{"formula": "TiNbZn4", "sg": "No. 216", "xc": "optB88-vdW", "density of states within about 0.4 eV of the Fermi level [states/eV per atom]": 0.994}